First-principles data

Compound; Case; Theory; Remark; E_t − E_v (+1/-1), SnO [eV]
a regular Sn-Al bond with added H near the interface of amorphous Al2O3 on SnO(001); 0.7 Å into the SnO from interface 1; HISS; "one site in one model; one charge is only metastable; the passivant doesn't stay bonded at the defect; the defect moves or rebonds away from this site; the same calculation in HSE06 missed its lab check"; 0.61